We ran r²SCAN on ZnGa3 (Pm-3m) and found that its reflectance (450 nm) is 93 %, its reflectance (550 nm) is 93 %, its reflectance (633 nm) is 94 % and its reflectance (650 nm) is 93 %. We ran r²SCAN on Ca₂IrAl₃ (R-3m, no. 166) and found that its reflectance (450 nm) is 48 %, its reflectance (550 nm) is 55 %, its reflectance (633 nm) is 65 % and its reflectance (650 nm) is 64 %. We ran r²SCAN on Sc₂SnC MAX phase and found that its reflectance (450 nm) is 43 %, its reflectance (550 nm) is 54 %, its reflectance (633 nm) is 57 % and its reflectance (650 nm) is 57 %. When Sr₆Pd₂Au (P-31m, no. 162) is calculated with r²SCAN, the reflectance (450 nm) is 45 %, the reflectance (550 nm) is 66 %, the reflectance (633 nm) is 65 % and the reflectance (650 nm) is 66 %. We ran r²SCAN on CaNi₂Sb₂ (I4/mmm, no. 139) and found that its reflectance (450 nm) is 34 %, its reflectance (550 nm) is 49 %, its reflectance (633 nm) is 48 % and its reflectance (650 nm) is 47 %. When BaMgSn₂ (Pnma, no. 62) is calculated with r²SCAN, the reflectance (450 nm) is 56 %, the reflectance (550 nm) is 54 %, the reflectance (633 nm) is 50 % and the reflectance (650 nm) is 50 %. We ran r²SCAN on Cu₃As (tricopper arsenide) (I-43d, no. 220) and found that its reflectance (450 nm) is 48 %, its reflectance (550 nm) is 53 %, its reflectance (633 nm) is 56 % and its reflectance (650 nm) is 57 %. We ran r²SCAN on LiSmGe₂ (Pnma, no. 62) and found that its reflectance (450 nm) is 46 %, its reflectance (550 nm) is 46 %, its reflectance (633 nm) is 45 % and its reflectance (650 nm) is 44 %.